{"formula": "GaN (gallium nitride)", "case": "defect pair of a F substitutional on N and the Ga vacancy (F_{N}–V_{Ga}), charge +2, spin 3/2, about Cs symmetry, nucleus: Ga with 4 N at 1.93 to 1.94 Å, 1.93 Å from the atom with the most spin, mean of 2 alike, the lower in isotropic coupling's size of 2 such", "xc": "hybrid DFT (HSE06)", "remark": "a state with opposed spins is lower; the ground state is unsure; the isotropic part lacks core polarization", "isotropic hf interaction constant a of ⁶⁹Ga [MHz]": -35.2, "⁶⁹Ga anisotropic hyperfine parameter b (A∥ = a + 2b) [MHz]": -0.35}